First-principles data

Q: What does r2SCAN give for Li2CuSi (space group F-43m, no. 216)?
A: The mean atomic volume is 12.2 Å³/atom.

Q: What does r2SCAN give for Na2HgGeS4 (space group I-42m, no. 121)?
A: The mean atomic volume is 25.2 Å³/atom.

Q: What does rev-vdW-DF2 give for NaLiSnS2 (space group Cmc21)?
A: The mean atomic volume is 20.8 Å³/atom.

Q: What does r2SCAN give for Sc2Pt6Zn11 (space group R-3m, no. 166)?
A: The mean atomic volume is 16.0 Å³/atom.

Task: estimate the r2SCAN result for BaPb14Ti16SnO48 (space group P4mm).
Answer: mean atomic volume 13.3 Å³/atom

Task: estimate the r2SCAN+rVV10 result for Rb9In4As7 (space group P-1, no. 2).
Answer: mean atomic volume 34.4 Å³/atom

Q: What does HSE06 give for MgInAsSe (space group P3m1, no. 156)?
A: The mean atomic volume is 27.7 Å³/atom.

Q: What does PBEsol give for RuRh3 (space group R-3m, no. 166)?
A: The mean atomic volume is 13.5 Å³/atom.

Q: What does r2SCAN give for Dy12Pb4B3C (space group Im-3m, no. 229)?
A: The mean atomic volume is 24.8 Å³/atom.

Q: What does r2SCAN+U give for MnTi2O5 (space group P-1, no. 2)?
A: The mean atomic volume is 10.9 Å³/atom.

Q: What does r2SCAN+rVV10 give for InAl4N5 (space group P21)?
A: The mean atomic volume is 11.2 Å³/atom.

Q: What does r2SCAN+rVV10 give for BiZn4Sb7O16 (space group Pm, no. 6)?
A: The mean atomic volume is 15.2 Å³/atom.

Q: What does r2SCAN give for KTaO2 (space group P63/mmc)?
A: The mean atomic volume is 12.5 Å³/atom.

Q: What does r2SCAN give for Be3N (space group P-3m1)?
A: The mean atomic volume is 8.5 Å³/atom.

Q: What does r2SCAN give for Zr3Nb2Sb3 (space group P63/mcm, no. 193)?
A: The mean atomic volume is 21.2 Å³/atom.

Q: What does r2SCAN give for HgSi2O5 (space group P21/c, no. 14)?
A: The mean atomic volume is 15.9 Å³/atom.